one Ir atom on free-standing pristine monolayer 1H-MoS2, at 2% biaxial tension
functional: HSE06+rVV10 on r2SCAN+rVV10 geometries
remark: not checked against measurements
cross-layer diffusion barrier starting at the landing site: 1.63 eV

Si2ON2 (Cmc21), interstitial Ru
functional: DFT-r2SCAN
remark: the spin is unsure; a lower state may be missing
local magnetic moment on the Ru atom in charge state +2, within its PAW sphere: 1.79 Bohr magnetons
local magnetic moment on the Ru atom in charge state +1, within its PAW sphere: 0.89 Bohr magnetons
local magnetic moment on the Ru atom in charge state -1, within its PAW sphere: 0.93 Bohr magnetons
local magnetic moment on the Ru atom in charge state -3, within its PAW sphere: 0.28 Bohr magnetons

clean TiN(100) surface, reaction [C2H3O2]* + Ru(EtCp)(dmpd) → dmpd* + [C2H3O2]Ru(EtCp)* (Ru(EtCp)(dmpd) = (2,4-dimethylpentadienyl)(ethylcyclopentadienyl)ruthenium) at a full inhibitor layer of acetic acid (bound by AcOH → C2H3O2* + ½ H2; 5.6 per nm²), 1.78 nm² supercell
functional: rev-vdW-DF2//r2SCAN+rVV10
remark: not checked against measurements; from a constrained structure, not a true saddle
ΔE<sub>TS</sub> (vs. separated reactants): 5.38 eV

Si (Fd-3m, No. 227), Frank partial of interstitial type, Burgers vector 1/3⟨111⟩, line along ⟨110⟩, fault plane (111), core structure: 5/7 ring, with every atom fourfold, dipole array with cores 19 Å apart
functional: DFT-r2SCAN
remark: not checked against measurements
most acute bond angle at the dislocation core: 86 deg
widest bond angle at the dislocation core: 133 deg
minimum relative change in atomic Voronoi volume at the dislocation core, relative to bulk: -11.9 %
most positive relative deviation of a core atom's Voronoi cell volume from its bulk value: 10.2 %

Zn<sub>2</sub>SnO<sub>4</sub> (P4<sub>1</sub>22, No. 91), Br-on-O substitution (Br<sub>O</sub>), using the chemical potentials of the pure elements, for the 8d site bonded to 3 Zn and 1 Sn with bonds averaging 2.04 Å
functional: DFT-HSE06
remark: not checked against measurements
midgap formation energy: 2.13 eV
ground-state defect charge for E<sub>F</sub> − E<sub>V</sub> = E<sub>g</sub>/2: 1 e
E<sub>f</sub>(q = +1, E<sub>F</sub> = E<sub>VBM</sub>): 0.47 eV

InGaZnO<sub>4</sub> with an amorphous structure, O atom (bonded to 3 In and 1 Ga; 3.58 Å from the defect) at an O vacancy (charge 0; the missing O was bonded to 1 In and 3 Zn; nearest metals Zn at 1.6 Å, In at 1.7 Å, Zn at 1.8 Å, Zn at 2.8 Å and Zn at 3.3 Å)
functional: LAK on r2SCAN geometries
remark: such values missed their lab check; a learned potential made the glass; includes a lasting rearrangement of the glass
oxygen-17 quadrupolar coupling C_Q: -0.96 MHz

gas-phase reaction CH3C(CH3)2CH3 → CH3C(CH2)(CH3)CH3 + H
functional: rev-vdW-DF2//PBE0-D3(BJ)
remark: not checked against measurements
molar reaction enthalpy at 298 K: 425.3 kJ/mol

a-In–Ga–Zn–O with cation ratio In:Ga:Zn = 2:2:1, O atom (bonded to 2 In, 1 Ga and 1 Zn at 1.94 to 2.22 Å), melt-quench model no. 8, without defects
functional: r2SCAN with semicore states
remark: such values missed their lab check; a learned potential made the glass
oxygen-17 quadrupolar coupling C_Q: 1.29 MHz

free-standing (101) slab of monoclinic (P21/c) HfO<sub>2</sub> with 3 cation layers, uncovered surfaces
functional: HSE06 on r2SCAN+rVV10 geometries
remark: not checked against measurements; the film left that phase as it relaxed, and what it became depends on the search; the k-mesh can miss a band edge
VBM depth below the mean vacuum level of the two faces: 8.53 eV
mean electron affinity of the two faces: 3.02 eV
calculated VBM–CBM gap (counting any surface states): 5.52 eV

monoclinic (P21/c) ZrO2 with Al on 6.25% of the cation sites and compensating vacancies on 1.56% of the O sites, clamped to the polar phase's (001) plane at +1% biaxial strain, in its own lowest orientation, one quasi-random Zr30Al2O63 cell
functional: r2SCAN+rVV10
cell volume normalised by the number of cation sites: 34.52 Å^3
average in-plane stress (positive = tensile, negative = compressive): -3.1 GPa

one Na atom on free-standing monolayer 1H-WSe2 with a vacancy of one W and all its six Se neighbours, at the transition state for passing through
functional: r2SCAN+rVV10
distance from the sheet's mid-plane: 0.00 angstrom
Bader partial charge of sodium: 0.79 e
Hirshfeld spin population of Na, N↑ − N↓: 0.01 Bohr magnetons
net spin magnetization: 1 Bohr magnetons
r<sub>min</sub>(Na–W): 3.24 angstrom
energy penalty for distorting the sheet: 0.07 eV

gaseous In(SH)3⁻, doublet, anion of: tris(sulfanyl)indium
functional: ωB97X-D3(BJ)
In Hirshfeld charge: 0.14 e
Hirshfeld charge on each SH ligand: -0.38 e
spin population (Hirshfeld) of the indium atom: 0.66
Hirshfeld spin population on each sulfanyl ligand: 0.12

antiparallel bilayer of HfS2 on ZrS2 in AbC CbA stacking, stacking listed bottom to top, anions in uppercase, layers strained to a common in-plane lattice constant
functional: rev-vdW-DF2
remark: not checked against measurements; sensitive to the choice of valence shells
total energy minus that of the AbC AcB-stacked structure: 60.71 meV per unit cell
interlayer distance between facing atomic planes: 3.469 angstrom

low quartz (SiO<sub>2</sub>), B-vacancy pair (B<sub>Si</sub>–V<sub>O</sub>), spin-polarized, total moment 0 μB at charge state +1 and 1 μB at charge state 0, not the lowest-energy structure but a metastable one at charge state 0
functional: DFT-r2SCAN
remark: this method missed its lab check
donor level (+/0) above E<sub>v</sub>: 4.27 eV
donor level (+/0) below E<sub>c</sub>: 2.34 eV

MoP (P-6m2), Ru migration by the vacancy mechanism, on Mo's site, paired with a vacancy of Mo
functional: optB86b-vdW on r2SCAN geometries
remark: the same calculation in r2SCAN missed its lab check; a structure wasn't relaxed in its final electronic state; a saddle isn't fully relaxed
activation energy of diffusion at a fixed vacancy concentration: 3.73 eV

XeF<sub>2</sub> adsorbed on a freestanding MoS<sub>2</sub> monolayer with one S vacancy per 16 top-layer S sites, adsorbed without dissociation, 0.72/nm²
functional: RPBE-D3//r2SCAN+rVV10
remark: not checked against measurements; at best metastable, as a reacted form is lower in r2SCAN+rVV10
adsorption energy (negative if bound): -0.30 eV